KScO2 in R-3m was studied in DFT (r2SCAN), where its shear modulus equals 69.3 GPa and its Young's modulus equals 172 GPa.
BaIn<sub>2</sub>P<sub>2</sub> in R-3m was studied in r²SCAN+rVV10, where its shear modulus equals 34 GPa and its Young's modulus equals 86 GPa.
Li5Cu2Si2 in P-3m1 was studied in DFT (r2SCAN), where its shear modulus equals 46 GPa and its Young's modulus equals 104 GPa.
Within DFT (r2SCAN), ZrRhSn in F-43m is found to have a shear modulus of 35 GPa and a Young's modulus of 96 GPa.
BaFe<sub>3</sub>PtSb<sub>12</sub> in R-3 was studied in DFT (r2SCAN), where its shear modulus equals 70 GPa and its Young's modulus equals 167 GPa.
Within DFT (r2SCAN), V<sub>4</sub>CP<sub>3</sub> in P6<sub>3</sub>/mmc is found to have a shear modulus of 148 GPa and a Young's modulus of 359 GPa.
Ca<sub>3</sub>ZnO in Pm-3m was studied in DFT (r2SCAN), where its shear modulus equals 32 GPa and its Young's modulus equals 79 GPa.
Nd<sub>3</sub>Ni<sub>2</sub>TaO<sub>9</sub> in P2<sub>1</sub>/c was studied in DFT (r2SCAN), where its shear modulus equals 74 GPa and its Young's modulus equals 194 GPa.
Within r²SCAN+rVV10, KHgSb in P6<sub>3</sub>/mmc is found to have a shear modulus of 17 GPa and a Young's modulus of 41 GPa.
Within r²SCAN+rVV10, mullite-type Bi<sub>2</sub>Al<sub>4</sub>O<sub>9</sub> is found to have a shear modulus of 80 GPa and a Young's modulus of 198 GPa.
Cd<sub>2</sub>ZnI<sub>6</sub> in P2<sub>1</sub>/c was studied in DFT (r2SCAN), where its shear modulus equals 6 GPa and its Young's modulus equals 14 GPa.
SrMn(CO<sub>3</sub>)<sub>2</sub> in R-3c was studied in r²SCAN+U, where its shear modulus equals 25 GPa and its Young's modulus equals 69 GPa.